monoclinic HfO2 in P21/c, Cu on Hf's site, charge -1, spin 1, about C1 symmetry, nucleus: O with 1 Cu at 1.95 Å and 2 Hf at 2.05 to 2.06 Å, 1.95 Å from the atom with the most spin | HSE06 hybrid DFT (remark: the ground state is unsure) | ¹⁷O isotropic hyperfine coupling constant -29.8 MHz | axial component of the ¹⁷O hyperfine tensor, (A∥ − A_iso)/2 -24.9 MHz | ¹⁷O quadrupole coupling constant -5.90 MHz | asymmetry of the EFG tensor 0.42 | local spin population from Voronoi analysis 0.294 electrons | s-projected spin magnetization within the atom's PAW sphere 0.009 electrons
single Ru atom on suspended single-layer 1H-WS2 with one V_S in the top face | rev-vdW-DF2 on r²SCAN+rVV10 geometries (remark: the same calculation in r2SCAN+rVV10 missed its lab check) | binding strength at the deepest site, measured from the isolated atom (positive if bound) 4.98 eV | penetration transition-state energy vs. free atom -0.32 eV | energy relative to an adatom on the pristine sheet at its deepest site -2.11 eV | energy of the penetration transition state referenced to the adatom on the pristine sheet 2.55 eV
F(O) substitutional point defect at the 180° domain wall with (010) wall plane in FE orthorhombic Pca2_1 HfO2, with the tetragonal pattern kept and the polar layers in register, charge +1, defect at (0.25, 0.25, 0.25) of the non-polar parent's cell, 4-fold O site, one defect per 53 Å² of wall, wall moving with oxygen staying in its cation tetrahedron | r²SCAN+rVV10 (remark: not checked against measurements; uncorrected for its images' field, which can attract the wall) | energy barrier for the domain wall to step through the defect in the easier direction 0.034 eV | barrier to the wall stepping through the defect in the less favorable direction 0.440 eV | overall activation energy for the domain wall to cross the defect, easier direction 0.769 eV | highest overall energy barrier for domain-wall motion past the defect in the harder direction 0.769 eV
diamond cubic silicon in Fd-3m, cubic, germanium substitutional adjacent to chromium in an interstitial position (Ge_Si–Cr_i), charge +1, spin 5/2, about C2v symmetry, nucleus: Si with 4 Si at 2.33 to 2.42 Å and 1 Cr at 2.47 Å, 2.47 Å from the atom with the most spin, mean of 2 alike | HSE06 hybrid DFT | local spin population from Voronoi analysis 0.092 electrons | s-projected spin magnetization within the atom's PAW sphere -0.004 electrons | atomic p spin population ρ_p (PAW sphere) 0.017 electrons | N_d↑ − N_d↓ in the atom's PAW sphere 0.009 electrons
native oxide of Co metal (wurtzite CoO(0001) model, 5.7 bridging OH groups per nm²), reaction [C4H9S]* + MoCl5 → Cl* + [C4H9S]MoCl4 at a full inhibitor layer of butanethiol (bound by BuSH + OH* → C4H9S* + H2O; 5.7 per nm²), less one molecule per cell,, 1.40 nm² cell, gas at 10 Pa | transition-state theory on HSE06-D3(BJ)//r²SCAN+rVV10 (remark: not checked against measurements; from a constrained structure, not a true saddle; its electronic state is in doubt; the adsorbed precursor is ionized, so this holds only at about one per cell; the top may be a constrained point on the way into the layer; with estimated vibrations) | k_B T² d ln k/dT for the reaction from the adsorbed state at 400 °C 0.97 eV | log10 of the rate constant from the adsorbed state in s⁻¹ at 400 °C 4.9
the second intermediate in the aqueous cleavage of the Si-O bond of Si(OH)F2-OSiH3 (a cluster model of SiO2) by water (helped by H3PO4), 3 further explicit waters, etchant at 1 mol/L, associative path; at this point: adduct | ωB97M-V/SMD//B3LYP-D4 | Wiberg bond index of the Si–O bond to the leaving group 0.54 | IAO charge on the central Si atom 1.97 e | leaving O atom charge (IAO) -1.00 e
TiN in Fm-3m, Li migration by the vacancy mechanism, on Ti's site, paired with a vacancy of Ti | r2SCAN meta-GGA | net atomic charge of Li from Bader analysis, lowest-energy state 0.88 e | m_Li, lowest-energy state 0.0 μB | ground-state relaxation volume -5.1 Å³ | d_min(Li-N) in the lowest-energy configuration 2.14 Å
CH(ads) → C(ads) + H(ads) on NiSi(111) with Ni/Si termination | optB88-vdW//rev-vdW-DF2 (remark: not checked against measurements; the surface itself rearranges) | reaction energy relative to isolated adsorbed species, without coadsorbate interactions 0.39 eV
SiBr2Cl2 adsorbed on Si-terminated TaSi2(10-12) | r²SCAN+rVV10//rev-vdW-DF2 (remark: the same calculation in rev-vdW-DF2 missed its lab check) | adsorption energy (negative values indicate binding) -0.49 eV | formation energy referenced to gas-phase HCl, SiH4, HBr and H2 -3.70 eV
Au in Fm-3m, free-standing 4.05 nm thick (111) film, 17 atomic layers, 300 K, current along [10-1], by projection on atomic spheres | r2SCAN meta-GGA | relative contribution of atomic layer 1 from the top to the ballistic conductance 6.3 % | relative contribution of atomic layer 2 from the top to the ballistic conductance 5.8 % | relative contribution of atomic layer 3 from the top to the ballistic conductance 5.8 % | relative contribution of atomic layer 4 from the top to the ballistic conductance 5.8 % | relative contribution of atomic layer 5 from the top to the ballistic conductance 5.8 % | relative contribution of atomic layer 6 from the top to the ballistic conductance 5.8 %
amorphous Ga-Zn-O with Ga:Zn = 2:1, Ga atom (bonded to 4 O at 1.80 to 1.91 Å), defect-free, quenched sample 2 | LAK on r²SCAN geometries (remark: such values missed their lab check; a learned potential made the glass) | ⁷¹Ga quadrupole coupling C_Q (eQV_zz/h) -15.3 MHz
quartz (silica) in P3_221, trigonal, iron in an interstitial position (Fe_i), net spin 3 μB at charge +1 and 4 μB at charge 0, in a metastable form at charge +1 | HISS (remark: such values missed their lab check) | Franck–Condon energy E_FC in final charge state +1, from the ground-state geometry of initial charge state 0 4.01 eV
gaseous BCl(NEtMe), name: chloro(ethylmethylamido)boron | ωB97X-D3(BJ) | stockholder (Hirshfeld) charge on B 0.06 e | stockholder (Hirshfeld) charge on Cl -0.10 e | Hirshfeld fragment charge q(NEtMe) 0.04 e | integrated spin density on the B atom (Hirshfeld partitioning) 0.75 | integrated spin density on the Cl atom (Hirshfeld partitioning) 0.13 | Hirshfeld spin population on the NEtMe ligand 0.11
zincite (zinc oxide), substitutional fluorine impurity at the oxygen site adjacent to a substitutional nitrogen impurity at the oxygen site (FO–NO), charge 0, atom: N with 4 Zn at 1.88 to 1.94 Å, part of the defect | r2SCAN meta-GGA | N Bader charge q (ground state) -1.48 e
thermal ALD of Mo on Mo(110) from MoO2Cl2, then HI, then H2, doses: 10 Pa for 2 s then 100 Pa for 10 s then 100 Pa for 10 s, with 5 s purges | a mean-field microkinetic model on rev-vdW-DF2 (worse than guessing on published processes) (remark: this model missed its lab check; saturation is unsure, as dense layers rebuild the surface; no growth of Mo; that may be false, as this functional puts deposition too far uphill) | net Mo deposition per ALD cycle at 100 °C 0.00 atoms/nm² | net Mo deposition per ALD cycle at 200 °C 0.00 atoms/nm²
gaseous TiOF, name: fluorooxotitanium | PBE0-D3(BJ)//ωB97X-D3(BJ) (remark: not checked against measurements; a ground state's spin is unsure) | EA_ad 1.45 eV | anion VDE 1.51 eV